First-principles data

crystal; symmetry; theory; magnetization M [Bohr magnetons per atom]
La5C2I9; P-1; r2SCAN+rVV10; 0.0
Y2Ge; P-62m; r2SCAN+rVV10; 0.7
HgPdP2O7; C2/c; r2SCAN+rVV10; 0.0
SnBeAsP; Cc, monoclinic; r2SCANh; 0.0
PdZrGe; Pnma, orthorhombic; r2SCAN; 0.0
Al2GeS; I-42d, tetragonal; r2SCAN+rVV10; 0.0
HfY5N5; C2/m, monoclinic; r2SCAN; 0.0
Ba3Mo2O9; R-3c; r2SCAN; 0.0
GaCa3N3; C2/m, monoclinic; r2SCAN; 0.0
Ru2ZrSc; Fm-3m, cubic; r2SCAN; 0.0
LiTa3O8; C2/c; r2SCAN+rVV10; 0.0
Hf2MgN3; Pnma, orthorhombic; r2SCAN; 0.0
Yb2ZnSe4; Fd-3m; r2SCAN; 0.0
Na3Sn2; R-3m; r2SCAN; 0.0
CuY2Te; Cmcm, orthorhombic; r2SCAN+rVV10; 0.0
Y4TeS5; C2/m; r2SCAN; 0.0